Compound, Symmetry, System, Functional, E_vac − EF [eV]
Ti3Ru(110) slab, No. 225, 6.6 Å thin film, HSE06, 4.21
MgAg3In3(10-11) slab, No. 148, 12.7 Å thin film, HSE06, 4.03
TiRu2Ni3Al4, -, "(110) surface slab, ≈8 Å thick, Al → Ag substitution at the outermost Al sites", HSE12s, 4.51
PtNi3Al6(11-20) slab, No. 156, 8.1 Å thin film, HSE06, 4.75
LaIr2Ga2(100) slab, No. 129, 4.3 Å thin film, r2SCAN, 3.69
Ti2Ag(101) slab, No. 139, 8.4 Å thin film, HSE06, 3.37
ordered InAs0.25Sb0.75(010) slab, No. 12, 8.3 Å thin film, r2SCAN+D3(BJ)-ATM, 4.73
RhPt, -, "(10-11) surface slab, thickness ≈ 9 Å, indexed as {533} in the underlying cubic cell, Ag substituted for the outermost Pt", r2SCAN, 4.72
Y5N, R-3m, "(11-20) surface, 3.5 Å film", WC, 1.96
Zr4RuRh(101) slab, No. 123, 12.5 Å thin film, HSE06, 2.99
SrPdP, P63/mmc, "(11-20) surface, 8.2 Å film", r2SCAN+SOC, 3.53
CoPt2(100) slab, No. 139, 5.4 Å thin film, HSE06, 5.20